According to LC-ωPBE-D3(BJ)/SMD//B3LYP-D4, Si nitride Si-N bond cleavage by H2PO4⁻ (Si(NHSiH3)(NH2)2-NHSiH3 cluster, aqueous phase) (3 further explicit waters, etchant at 1 mol/L, associative path) (remark: this method missed its lab check) has a relative Gibbs energy of the pre-reactive complex (25 °C, separated reactants as zero) of 5.3 kJ mol⁻¹, a ΔG of TS1 for Si-O bond formation at 25 °C with respect to the separate reactants of 26.7 kJ mol⁻¹, a Gibbs free energy of the first intermediate (adduct) relative to the separated reactants at 25 °C of -30.4 kJ mol⁻¹, a G_rel of the 2nd TS (H transfer, 25 °C, reference: reactants at infinite separation) of -15.2 kJ mol⁻¹, a relative Gibbs energy of the adduct INT2 (25 °C, separated reactants as zero) of -11.9 kJ mol⁻¹ and a G(INT3, adduct) − G(separated reactants) at 25 °C of -10.9 kJ mol⁻¹. According to optB88-vdW//rev-vdW-DF2, PH2 surface species on a NiAl(100) slab with aluminum termination (remark: the same calculation in rev-vdW-DF2 missed its lab check) has a formation energy relative to PH3(g) and H2(g) of -1.59 eV. According to r²SCAN, an O atom (bonded to 1 In, 1 Ga and 1 Zn; 3.14 Å from the defect) at an O vacancy (charge +2; the missing O was bonded to 3 Ga; nearest metals Ga at 1.6 Å, Ga at 2.1 Å, Ga at 2.7 Å, Ga at 2.7 Å and In at 3.2 Å) in a-InGaZnO4 (cooling rate 3 K/ps) (remark: such values missed their lab check; a learned potential made the glass; includes a lasting rearrangement of the glass) has an electric quadrupole coupling constant C_Q of the O-17 nucleus of 5.45 MHz and a η (EFG) of 0.24. According to r2SCAN with HSE06 band edges, Co_i in B-diniobium pentoxide (remark: a lower state may be missing; a further charge may be stable) has a lowest charge state that is stable of 0.00 e. According to r2SCAN + Landauer transport, Ta at the Σ17 (410)[001] symmetric tilt grain boundary in fcc Cu (substituting for Cu, 3.79 solute atoms per nm²) (remark: this method missed its lab check on pure metals' clean boundaries; may not be converged) has an added area-specific resistance vs. the undoped boundary of 0.443 fΩ m², a specific resistance of 0.572 fΩ m², a mean electron reflection probability of 39.4 % and a G/A (Landauer) of 0.6886 ×10¹⁵ S/m². According to rev-vdW-DF2, the band of the Si-H stretch of SiH bonded to three Mo (one mode per cell) at the reacting site after the step SiH4 → SiH3* + H* on clean Mo(110) (1.1 nm² cell) (remark: the product may have lower forms) has a d_avg of the bonds involved in the stretching mode of 1.497 Å. According to PBEsol on r2SCAN+rVV10 geometries, a freestanding (111)-oriented Hf0.5Zr0.5O2 thin film 6 cation layers thick, cut from the ferroelectric orthorhombic Pca2_1 phase (polar axis c, Hf and Zr in alternate planes, with 1 × (OH⁻ added on the positive face and H⁺ added on the negative face), doped with 1 La for Hf and 1 interstitial H per 45 Å² cell, dopants in the outermost cation layer at the polarization's positive face) (remark: not checked against measurements; sensitive to the arrangement of H) has a doping-induced change in the vacuum level difference (positive polar surface minus negative polar surface) of -0.70 eV. At the rev-vdW-DF2 level, the dissociation of adsorbed CH3CH into adsorbed CH2CH and H on the Al/Ru-terminated RuAl(110) surface (remark: this method missed its lab check) shows a forward activation barrier from the adsorbed reactant of 0.13 eV. At the RPBE on r2SCAN geometries level, Se_Pt at the (111) intrinsic stacking fault in platinum in Fm-3m (remark: not checked against measurements; a lower structure may be missing) shows a segregation energy at the site closest to the fault plane (negative = bound) of -0.219 eV. At the rev-vdW-DF2 level, Al(C2H5)3* + ZrCl4* → Al(C2H5)3Cl* + ZrCl3* on the Al-terminated D023 ZrAl3(110) surface (remark: further bonds break past the saddle) shows a Zr-Cl bond length in the transition state (breaking bond) of 3.38 Å, a length of the forming Al-Cl bond in the transition state of 3.33 Å, a ν‡ (magnitude of the imaginary frequency, fixed slab) of 65 cm⁻¹, a transition-state net Bader charge of the adsorbate of -1.95 e and a ZPE difference between transition state and initial state of -0.01 eV. According to optB86b-vdW, monolayer PtSe2 on a polar monolayer of α-In2Se3-type In2Te3 (2×2 on √3×√3 cells, rotated by 30°, the polar layer strained to fit, the polar layer's dipole towards PtSe2, which lies on its fourfold side) (remark: not checked against measurements) has a calculated bandgap of 0.34 eV. According to r²SCAN, an O atom (bonded to 1 In and 2 Ga at 1.86 to 2.17 Å) in In-Ga-O in the amorphous phase (In:Ga at. ratio 1:1) (defect-free, quenched sample 8) (remark: such values missed their lab check; a learned potential made the glass) has an electric quadrupole coupling constant C_Q of the O-17 nucleus of 5.02 MHz and a η (EFG) of 0.56. According to HSE06 ΔSCF on r2SCAN+rVV10 geometries, a C atom (in CH3; bonded to 3 H, and to Si of the surface) of reacted Pt(MeCp)Me3 (split into C8H13Pt (on Si) and CH3 (on Si)) on bare Si(100), with buckled dimers (p(2×2)) (coverage 0.85 per nm²) (remark: not checked against measurements; other products may be lower) has a core-level C 1s binding-energy shift (relative to C bonded to 3 H and Pt in gaseous Pt(MeCp)Me3) of -0.20 eV. At the r2SCAN+rVV10 level, MoCl5 adsorbed on Cl-terminated Ge(100)-(2×1) with one Cl per dimer atom (coverage 0.78 per nm², intact) (remark: not checked against measurements) shows an E_ads (negative for stable adsorption) of -0.40 eV. According to r²SCAN, an O atom (bonded to 2 In and 1 Ga; 3.36 Å from the defect) at an O vacancy holding one H (charge +1; as H on metal; the missing O was bonded to 1 In and 2 Ga; nearest metals Ga at 1.7 Å, Ga at 1.8 Å, In at 2.6 Å, Ga at 3.3 Å and In at 3.7 Å) in In-Ga-O in the amorphous phase (In:Ga at. ratio 1:5) (remark: such values missed their lab check; a learned potential made the glass) has an electric quadrupole coupling constant C_Q of the O-17 nucleus of 5.36 MHz and a η (EFG) of 0.48. At the ωB97X-D3(BJ) level, the reactant complex of the protolysis reaction AlH(CH3)2 + (CH3)2NNH2 → AlH(CH3N(CH3)NH)(CH3) + CH4 in the gas phase (singlet) shows an Al–C distance (bond broken in the reaction) of 1.98 Å, a MBO(Al–C) for the bond broken during the reaction of 1.03, a H–N distance (bond broken in the reaction) of 1.02 Å, a MBO(H–N) for the bond broken during the reaction of 0.97, an Al-N internuclear distance for the bond formed in going from reactants to products of 2.05 Å and a Mayer bond order of the Al–N bond formed in the reaction of 0.52. At the HISS level, N_O near the a-HfO2/a-InGaZn4O7 interface (0.7 Å into the amorphous HfO2 from interface 2, at a site bonded to 3 Hf) (remark: one site in one model; not converged with the cell's size; the same calculation in HSE06 missed its lab check) shows a U_eff (q = 0) of 0.14 eV. According to ωB97M-V/SMD//B3LYP-D4, TS1 in water for HF, accompanied by H3PO4, cleaving the Si-N bond of Si(OH)3-NHSi(OH)3 (cluster model for silicon nitride) (3 further explicit waters, etchant at 1 mol/L, its parts already together, associative path; at this point: Si-F forms and 2 H transfers) has a Wiberg bond index (WBI) for the Si-N bond to the departing group of 0.49, an IAO charge on the central Si atom of 1.89 e, an intrinsic atomic orbital (IAO) charge of the departing nitrogen of -0.97 e and a Wiberg bond index of the forming Si–F bond of 0.19. According to LDA on PBEsol geometries, antisite disorder in Co2Si in Pnma (long-range order parameter 0.51, where 1 is ordered and 0 random, begun with parallel moments) (remark: any ferromagnetism of this host is weak, and may not be real; a cell changed shape, which a film might not allow) has a DOS at EF of 1.0 states/(eV atom) and an energy per atom relative to the perfect crystal of 0.211 eV/atom. According to HSE06 on r2SCAN geometries, an In atom (bonded to 5 O at 2.11 to 2.33 Å) in amorphous In-Ga-Zn oxide (In:Ga:Zn = 10:1:1) (defect-free, quenched sample 6) (remark: such values missed their lab check, which had only other elements; a learned potential made the glass; the sign means little, as η is near 1) has a ¹¹⁵In nuclear quadrupole coupling constant (C_Q) of 185 MHz. At the r2SCAN-D4//ωB97X-D3(BJ) level, the homogeneous gas reaction W(CH3)6 + CH3 → W(CH2)(CH3)5 + CH4 (abstraction route) (remark: the same calculation in ωB97M-V missed its lab check on activation energies) shows a ΔH‡(298 K) relative to separated reactants on the doublet surface of 14.9 kJ mol⁻¹. At the HSE06 on r2SCAN+rVV10 geometries level, HfO2 (polar orthorhombic Pca2₁) doped with Sc on 12.5% of the cation sublattice and charge-balanced by vacancies on 3.12% of O sites ((111) film at -2% biaxial strain, one quasi-random Hf28Sc4O62 cell, lowest unconstrained path found for polarization reversal in 32 formula units) shows a calculated bandgap (at the transition state) of 5.84 eV. At the r2SCAN with HSE06 band edges level, Re on Zr's site in Pb2ZrTiO6 in R3m shows a most positive thermodynamically stable charge state of 3 e and a lowest charge state that is stable of -3 e. At the ωB97M-V/C-PCM//B3LYP-D4 level, the aqueous cleavage of the Ge-Ge bond of Ge(GeH3)2(OH)-GeH3 (a cluster model of germanium) by water (helped by H3PO4) (3 further explicit waters, etchant at 1 mol/L, direct path with no adduct) (remark: this method missed its lab check; ωB97M-V's barriers for Ge and SiGe are far above those from measured etch rates) shows a ΔG‡(25 °C, largest rise from reactants or any earlier minimum) of 163.1 kJ mol⁻¹ and a log10 of the pseudo-first-order Eyring rate constant per bond in s⁻¹ at 25 °C and 1 mol/L etchant of -15.8.